compound, case, functional, remark, "monolayer height, measured from the uncoated surface's highest atom to the molecules' highest atom with H omitted [angstrom]"
bare Cu(100), "ordered monolayer of the phosphonic acid C18H39O3P (R-PO(OH)2 → RPO3* + H2, R = octadecyl), 5.26 molecules per nm², 2 per cell", rev-vdW-DF2, this kind of calculation missed its lab check, 22.7